Computed values

| formula | symmetry | system | method | result |
|---|---|---|---|---|
| rhombohedral yttrium scandium gallium nitride YSc2Ga2N5 | R3m | - | MACE-MPA-0 (machine-learned potential) | minimum optical phonon frequency ω_min at the Γ point (imaginary modes negative) 69.93 cm-1 |
| Mg2SnSiO6 | R3 | on the lattice of Mg2SnGeO6 | DFT (PBE) | calculated band-gap energy 3.3 eV |
| tetragonal barium titanium tin oxide Ba2TiSnO6 | P4/mmm | -1% (110) biaxial strain | DFT (PBE) | volume 14 Å^3/atom |
| monoclinic Tl2SnGeCl6 | Pm | - | DFT-LDA | heat of formation -1.1 eV/atom |